First-principles data

## amorphous In-Ga-O with In:Ga = 1:5, O atom (bonded to 3 Ga; to 1 In and 2 Ga without the defect; 3.83 Å from the defect) at an O vacancy holding one H (charge -1; as H on metal; the missing O was bonded to 1 In and 2 Ga; nearest metals In at 1.8 Å, Ga at 2.0 Å, Ga at 2.2 Å, Ga at 3.3 Å and Ga at 3.5 Å)
LAK on r2SCAN geometries results
remark: such values missed their lab check; a learned potential made the glass; metals trap two of the electrons, and in HSE06 such forms are almost never as stable as charge +1
¹⁷O quadrupolar coupling constant C_Q: 5.13 MHz